Task: estimate the r2SCAN on r2SCAN+rVV10 geometries result for an unsupported (01-11)-oriented slab of 6 cation layers from the P-3m1 hexagonal polymorph of La$_{2}$O$_{3}$ (3.9 × 3.9 × 6.1 Å cell setting, 2×1 lateral supercell, uptake of 8 H$_{2}$O per 55 Å² of each surface) (remark: not checked against measurements; some molecules are loosely bound and turn easily; sensitive to the arrangement of H).
Answer: vacuum-level difference ΔE$_{vac}$ between the two sides (absolute value) 0.00 eV

Task: estimate the RPBE on r2SCAN+rVV10 geometries result for a shorted capacitor of wurtzite Al0.75Y0.25N (0001) between N-ended ZrN(111) electrodes (8 cation planes thick, ordered alloy with zigzag chains of the rarer cation, rock-salt ZrN strained to fit the film, single domain) (remark: the same calculation in HSE06 missed its lab check; an electrode reconstructed; an interface reacted).
Answer: Schottky barrier for electrons Φ$_{Bn}$ (P away from the contact) 2.47 eV, electron injection barrier at the electrode to which the polarization points 1.70 eV, hole Schottky barrier height with polarization pointing away from the interface 0.42 eV and Φ$_{p}$ (P pointing toward the interface) 1.19 eV

Q: What does HSE06 give for Ir incorporated on the Zn sublattice (Ir$_\text{Zn}$) in zincite (zinc oxide) (charge +2, spin 1/2, about Cs symmetry, nucleus: Zn with 4 O at 1.94 to 2.01 Å, 3.5 Å from the atom with the most spin, mean of 2 alike) (remark: sensitive to the k-mesh; the isotropic part lacks core polarization)?
A: The zinc-67 hyperfine interaction along the principal axis of weakest coupling is 8.34 MHz, the ⁶⁷Zn HFC tensor eigenvalue of intermediate magnitude is 9.00 MHz and the ⁶⁷Zn A-tensor principal value (largest by magnitude) is 13.5 MHz.

Q: What does r2SCAN+rVV10 give for W(110) + 4.7 S/nm² (adsorbed on the bare surface) (surface unit cell of 0.85 nm²) (remark: from a provisional projection)?
A: The ⟨ICOHP⟩ of intact W–W back bonds, before modification, surface W sites taking up 1 added S is -2.60 eV and the mean ICOHP of the intact W–W back bonds after modification, for surface W bonded to 1 added S is -2.45 eV.

Q: What does RPBE//r2SCAN+rVV10 give for the etch step (*CH2)SiF3 + HF(g) → *CH3 + SiF4(g) (HF breaking the last Si-C back bond) on α-cristobalite SiO2(101) with 4.9 single silanols per nm² (1.63 nm² cell) (remark: r2SCAN+rVV10 missed its lab check on barriers)?
A: The activation barrier relative to the adsorbed reactants is 2.05 eV, the transition-state energy relative to the separated reactants is 1.68 eV and the reverse barrier from the adsorbed products is 2.89 eV.

Task: estimate the transition-state theory on r2SCAN+rVV10 with PBEsol's prefactor result for a single nitrogen atom on the (111) face of rhodium (remark: this method missed its lab check on barriers; the slab's magnetism may be an artefact).
Answer: adatom hop rate per path along the easy diffusion direction at 25 °C 2.0 s⁻¹, adatom hop rate per path along the easy diffusion direction at 100 °C 730 s⁻¹, adatom hop rate per path along the easy diffusion direction at 250 °C 600000 s⁻¹ and adatom hop rate per path along the easy diffusion direction at 400 °C 2.5e+07 s⁻¹

Q: What does RPBE ΔSCF on r2SCAN+rVV10 geometries give for a surface Cu atom (bonded to 8 Cu, and to O of the adsorbate; 0.1 Å above the adsorbate-free surface's top heavy atom; one of 2 alike) beside intact adsorbed hexafluoroacetylacetone (enol) on adsorbate-free Cu(100) (adsorbed at an areal density of 0.99/nm²) (remark: its lab check passed, but had no case like this)?
A: The Cu 2p3/2 core-level binding energy relative to E$_{F}$ (calibrated against one experimental peak) is 932.33 eV and the ΔBE(Cu 2p3/2) vs. the substrate peak is -0.48 eV.

Task: estimate the r2SCAN ΔSCF on r2SCAN+rVV10 geometries result for a surface O atom (bonded to Hf, and to Ta of the adsorbate; 0.1 Å below the adsorbate-free surface's top heavy atom) beside the adsorbed product of the step O-H* + TaCl5 → O-TaCl4* + HCl on amorphous HfO$_{2}$ with 6.7 OH groups/nm² (adsorbed at an areal density of 0.84/nm²) (remark: its lab check passed, but had no case like this; one small patch, and a learned potential made the glass; the product may have lower forms).
Answer: O 1s core ionization energy (relative to the vacuum level of the surface with no adsorbate, calibrated using one experimental peak) 535.15 eV, ΔBE(O 1s) vs. the substrate peak 0.80 eV, initial-state O 1s chemical shift referenced to the substrate signal 0.79 eV and screening component of the substrate-referenced oxygen 1s binding-energy shift 0.01 eV

Task: estimate the RPBE//rev-vdW-DF2 result for the surface reaction Al(CH$_{3}$)$_{2}$Cl(a) → Al(CH$_{3}$)Cl(a) + CH$_{3}$(a) on Al-terminated Al$_{3}$Ti(110) with F preadsorbed at 15.0 atoms nm⁻² (1.4 nm² surface supercell) (remark: the surface itself rearranges; the layer rearranges into a higher form than its reference, and a lower one may exist; the layer has a lower arrangement that the search missed; the barrier may be too high, as the path starts above the reactants' lowest state; may include a further rebuilding of the surface).
Answer: energy barrier for the surface reaction from the adsorbed initial state 1.55 eV

Q: What does ωB97M-V/C-PCM//B3LYP-D4 give for NH$_{3}$-mediated aqueous Si–N bond hydrolysis in the Si(OSiH$_{3}$)$_{3}$-NHSiH$_{3}$ cluster model of SiO_xN_y (1 M etchant, 3 more waters treated explicitly, associative channel) (remark: this method missed its lab check; in ωB97M-V/SMD it lies below a neighboring minimum, so is no barrier from that side)?
A: The Gibbs free energy of the second transition state (H transfer) relative to the separated reactants at 25 °C is 55.6 kJ/mol.

Task: estimate the r2SCAN on PBEsol geometries result for site-exchange disorder in tetragonal dihafnium silicide (Hf$_{2}$Si) (I4/mcm) (LRO parameter 0.74, ordered = 1, random = 0).
Answer: Fermi-level DOS per atom 0.56 states/(eV atom) and excess energy per atom over the defect-free crystal 0.309 eV/atom

Q: What does HSE06 give for O_i near the SiO$_{2}$/Al$_{0.25}$Ga$_{0.75}$N interfaces (polar faces of Al$_{0.25}$Ga$_{0.75}$N) (5.1 Å into the Al0.25Ga0.75N from interface 2, the N face, (000-1), of Al0.25Ga0.75N against SiO2, bonded to 2 Al + 2 Ga at charge +2, bonded to 3 Al at charge -2) (remark: one site in one model; includes a wider rearrangement of the stack; the defect moves or rebonds away from this site; this method missed its lab check)?
A: The Fermi level position above the Al$_{0.25}$Ga$_{0.75}$N VBM where the stable charge state changes between +2 and +1 is 1.14 eV, the CTL (+2/+1) depth below the Al$_{0.25}$Ga$_{0.75}$N CBM is 2.57 eV, the defect level (+2/+1) above E$_{V}$ of a-SiO$_{2}$ is 2.09 eV, the trap depth below the conduction band of amorphous SiO$_{2}$, +2/+1 transition is 5.38 eV, the Fermi level position above the Al$_{0.25}$Ga$_{0.75}$N VBM where the stable charge state changes between +1 and 0 is 1.60 eV and the CTL (+1/0) depth below the Al$_{0.25}$Ga$_{0.75}$N CBM is 2.12 eV.

Q: What does DD-RSH-CAM give for Ce incorporated on the Mo sublattice (Ce$_\text{Mo}$) in alpha-molybdenum ditelluride (remark: less sure for a partly filled d or f shell; a charge may not be stable; not checked against measurements)?
A: The (-/0) CTL above the VBM is 0.26 eV and the (-/0) CTL below the CBM is 0.88 eV.

Q: What does transition-state theory on RPBE//r2SCAN+rVV10 give for the reaction PH3(g) → PH2* + H* (dissociative adsorption; PH2 goes to the Ga atom and H to the Sb atom) at two bonded surface atoms (bare Ga and bare Sb) on clean (110)-oriented GaAs surface (surface cell area 1.35 nm²) (remark: r2SCAN+rVV10 missed its lab check on barriers)?
A: The decadic logarithm of the rate per available site in 1/s, from the gas phase over the barrier, at 1 Torr and 400 °C is -6.2, the decadic logarithm of the rate per available site in 1/s, from the gas phase over the barrier, at 1 Torr and 550 °C is -4.5 and the decadic logarithm of the rate per available site in 1/s, from the gas phase over the barrier, at 1 Torr and 700 °C is -3.3.

Q: What does HSE06 ΔSCF on r2SCAN+rVV10 geometries give for an F atom (in C5HF6O2; bonded to C; F-C 1.31 Å; one of 2 alike) of reacted hexafluoroacetylacetone (enol) (split into C5HF6O2 (on Ga and N) and H (on N)) on bare GaN (10-10) substrate (adsorbed at an areal density of 1.01/nm²) (remark: its lab check passed, but had no case like this; other products may be lower)?
A: The F 1s core ionization energy (relative to the vacuum level of the surface with no adsorbate, calibrated using one experimental peak) is 693.61 eV.

Q: What does rev-vdW-DF2 give for the decomposition of Ni(CH$_{2}$CHCH$_{2}$)$_{2}$* to Ni(CH$_{2}$CHCH$_{2}$)(CH$_{2}$CHCH)* + H* over Ni/Si-terminated NiSi(111) in the presence of coadsorbed N(CH$_{3}$)$_{2}$ (2.6 nm⁻²) (1.16 nm² surface supercell) (remark: this method missed its lab check on clean surfaces' barriers; the layer rearranges into a higher form than its reference, and a lower one may exist; any barrier to entering the layer is left out)?
A: The apparent activation barrier, referenced to the gas-phase reactant is -0.83 eV.

Task: estimate the r²SCAN result for antipolar orthorhombic (Pbca) ZrO2 with Y on 3.12% of the cation sites and V on 3.12% of the cation sites (stress-free, one quasi-random Zr30YVO64 cell) (remark: not checked against measurements).
Answer: minimum pseudocubic lattice parameter 5.044 Å, length of the middle pseudocubic axis 5.101 Å and longest pseudocubic lattice parameter 5.268 Å

Q: What does PBEsol molecular dynamics give for one impact of a neutral 35 eV Ar atom on bare TiN(100) slab (incidence angle 0° from the normal, aiming point displaced 0.1 Å from the centre of the widest gap between the outermost atoms, closest approach of the incident line 1.40 Å to one topmost N and 1.58 Å to another, substrate temperature 0 K) (remark: not checked against measurements; one trajectory, not a mean)?
A: The maximum depth d$_{max}$ of Ar below the topmost host atom (negative above it) is 0.46 Å and the maximum recoil energy E$_{R}$,max over slab atoms is 6.05 eV.

Q: What does PBEsol ΔSCF on r2SCAN+rVV10 geometries give for a C atom (bonded to 3 H and Si; one of 3 alike) of intact adsorbed SiMe3(NMe2) on adsorbate-free Ru(0001) (adsorbed at an areal density of 0.99/nm²) (remark: not checked against measurements; the hole is probably overscreened in this small cell; a charge-transfer final state, so the main line may lie higher)?
A: The core-level C 1s binding-energy shift (relative to C bonded to 3 H and Si in gaseous SiMe3(NMe2), after adding the adsorbate-free surface's work function) is 0.42 eV.

Task: estimate the HSE06 + one-dimensional multiphonon theory result for Tc incorporated on the Ge sublattice (Tc$_\text{Ge}$) in rutile germanium dioxide (μ$_{tot}$(q = +2) = 1 μB, μ$_{tot}$(q = +1) = 2 μB) (remark: such values missed their lab check badly, and real capture can be far faster).
Answer: hole trapping cross-section at room temperature, direct multiphonon mechanism, trap charge +1 before capture 8.8e-19 cm², hole trapping cross-section at 150 K, direct multiphonon mechanism, trap charge +1 before capture 1.5e-19 cm², hole trapping cross-section at 450 K, direct multiphonon mechanism, trap charge +1 before capture 1.9e-18 cm², C$_{p}$ (300 K, direct multiphonon capture, defect charge q = +1 before capture) 9e-12 cm³/s and thermal activation energy of σ$_{p}$ near 300 K, hole capture by the defect in charge state +1 0.05 eV

Task: estimate the r2SCAN+rVV10 result for a C atom (in C2H6Al; bonded to 3 H and Al) of the adsorbed product of the step AlHMe2 → AlMe2* + H* on adsorbate-free Mo(110) (adsorbed at an areal density of 0.89/nm²) (remark: the product may have lower forms).
Answer: bonded C–H distance 1.09 Å, bonded C–Al distance 1.96 Å and z coordinate relative to the highest non-hydrogen atom of the slab without adsorbate 3.9 Å

Q: What does r2SCAN with HSE06 band edges give for Hf incorporated on the Nb sublattice (Hf$_\text{Nb}$) in B-niobium pentoxide (remark: this method missed its lab check)?
A: The highest thermodynamically stable charge state is 1 e and the lowest value of q among the stable charge states is -1 e.

Q: What does r2SCAN molecular dynamics give for one impact of a neutral 25 eV Xe atom on initially bare Si(100), with buckled dimers (p(2×2)), after adding 13.5 F per nm² (incident along the normal, aimed at a point 0.1 Å from the highest Si atom, on a line that passes 1.30 Å from F 0.8 Å above the top and 1.50 Å from F 0.6 Å above the top, slab at 0 K, depths below the host's highest atom, negative above it) (remark: one trajectory, not a mean)?
A: The potential energy gain after 592.7 fs is 9.00 eV.

Q: What does HSE06 on r2SCAN geometries give for a Ga atom (bonded to 5 O; 3.28 Å from the defect) at an O vacancy holding two H (charge +2; as one H on metal and a hydroxyl; the missing O was bonded to 3 In and 1 Zn; nearest metals In at 2.1 Å, In at 2.3 Å, Zn at 2.3 Å, In at 2.6 Å and Ga at 3.3 Å) in amorphous In-Ga-Zn-O (In:Ga:Zn = 4:1:1) (remark: such values missed their lab check; a learned potential made the glass; the sign means little, as η is near 1)?
A: The C_Q(⁷¹Ga) is -16.7 MHz.

Task: estimate the HSE06 result for the In-S pair (In$_\text{Ga}$–S$_\text{O}$) in monoclinic gallium oxide (charge +1, spin 1/2, on the O site with 3 Ga at a mean 1.91 Å and the Ga site with 6 O at a mean 2.00 Å, about C1 symmetry, nucleus: In with 5 O at 2.06 to 2.18 Å and 1 S at 2.53 Å, part of the defect, 2.53 Å from the atom with the most spin) (remark: this charge is never the stable one; the isotropic part lacks core polarization).
Answer: ¹¹⁵In HFC tensor principal value closest to zero 41.9 MHz, principal ¹¹⁵In hyperfine coupling constant of intermediate magnitude 43.8 MHz and ¹¹⁵In hyperfine A-tensor eigenvalue with the largest absolute value 112 MHz

Task: estimate the r²SCAN result for an O atom (bonded to 3 Al at 1.81 to 1.84 Å; 4.4 Å into the amorphous Al2O3 from the electrode's outer plane) in a stack of amorphous Al$_{2}$O$_{3}$ layer contacted on both sides by Pt(111) (remark: one small model of the interface).
Answer: Bader charge on O in the ground state -1.73 e and number of extra electrons on the core-ionised atom in bands within approximately 1 eV of the Fermi level 0.00

Task: estimate the r²SCAN result for a N interstitial defect (N$_\text{i}$) in trigonal Ni$_{2}$Al$_{3}$ (P-3m1) (another low-energy site, N coordinated by 4 Al and 1 Ni, 1.58 Å from the closest ideal Ni lattice site) (remark: not checked against measurements; the lowest interstitial has a host atom off its site, which may take a high barrier to reach).
Answer: ΔE vs. r2SCAN ground-state site (N coordinated by 4 Al, off-site host Ni), excl. ZPE 0.07 eV

Q: What does ωB97X-D3(BJ) give for the gas-phase silylation Rh(EtCp)(cod) + SiH4 → Rh(SiH3)(cod) + EtCpH (EtCpH: 1-ethylcyclopentadiene, cod: 1,5-cyclooctadiene)?
A: The ΔS of reaction at 1 bar and 298 K is 67.7 J/(mol K) and the vibrational zero-point term in Δ$_{r}$H is 2.7 kJ/mol.

Q: What does r2SCAN ΔSCF on r2SCAN+rVV10 geometries give for a Cl atom (bonded to Mo, and to Ti of the surface) of intact adsorbed MoO2Cl2 on hydroxylated anatase TiO2(001), with 4.7 terminal OH per nm² (coverage 0.78 per nm²) (remark: not checked against measurements; the real surface's full reconstruction is left out)?
A: The Cl 2p3/2 core-electron binding energy shift (ΔCEBE) relative to Cl bound to Mo in an isolated MoO$_{2}$Cl$_{2}$ molecule is -1.90 eV, the Cl 2p3/2 BE shift, initial-state part (reference: Cl bonded to Mo in gas-phase MoO$_{2}$Cl$_{2}$) is -0.45 eV and the final-state relaxation contribution to the Cl 2p3/2 chemical shift from chlorine bonded to molybdenum in the free MoO$_{2}$Cl$_{2}$ molecule is -1.45 eV.

Task: estimate the r²SCAN result for Fe on Si's site near the interface of pseudomorphic Si0.75Ge0.25 on Si(001) (2.1 Å from the interface 1 plane, in Si$_{0.75}$Ge$_{0.25}$, coordinated to 4 Si) (remark: one site in one model; shallow levels aren't counted).
Answer: equilibrium trap charge state with the Fermi level at E$_{v}$ of Si$_{0.75}$Ge$_{0.25}$ 0.00 e and charge state with the lowest formation energy for E$_{F}$ at the CBM of Si$_{0.75}$Ge$_{0.25}$ -1 e

Task: estimate the PBE0-D3(BJ) on r2SCAN+rVV10 geometries result for the reaction Al-O + NH3 → Al-NH2 + H-O of one molecule with one Al-O bond in Al$_{3}$O$_{3}$N with an amorphous structure (at one 1.78 Å bond picked for a low transition state and for a low product, with the attacked Al bonded to 4 O and 1 N, and the leaving O to 3 Al at angles of 131° and 134° to the bond) (remark: barely checked against measurements; a learned potential made the glass; other bonds change too; probably about 0.2 eV too low, to judge by coupled cluster on molecules; the search is unsure in glasses with a metal; includes the molecule's move from another atom, where it may react more easily; the attacked bond doesn't fully break).
Answer: barrier to reaction from the molecule's energetically most favourable state beside the bond 0.71 eV

Q: What does RPBE//r2SCAN+rVV10 give for the etch step CHF3(g) → CHF2 (on 1 As) + F (on 1 In) (CHF3 breaking its C-F bond) on bare InAs(110) (1.57 nm² cell) (remark: not checked against measurements)?
A: The adsorption energy ΔE$_{ads}$ of the unreacted species (more negative = more strongly bound) is 0.11 eV and the E$_{rxn}$ (product minus isolated reactants) is 0.03 eV.